Ca3Zn2P4 (No. 12) by r²SCAN => average distance from the Ca site to its 12 nearest neighbors 3.165 Å